Simulation summary

We ran RPBE//r2SCAN+rVV10 on the etch step F2(g) → F (on a further Si) + F (on its neighbour Si and a further Si), with the surface's Si-Si parted (the first reaction of F2 near the Si-Si back bond of (*Si)3SiF) on Si(111) whose top-layer Si atoms each carry one F (1.15 nm² surface cell) (remark: not checked against measurements) and found that its adsorption energy before reaction (negative if bound) is 0.09 eV and its energy of the product relative to the separated reactants is -4.52 eV.